Simulation summary

Within PW91, hexagonal SeV [P6_3mc] (remark: doubtful: it includes the strain energy of another functional's geometry) is found to have a formation energy from the elements of -0.23 eV/atom.
Co2SeS [P-6m2] was studied in HSE03, where its computed VBM–CBM gap equals 0.00 eV.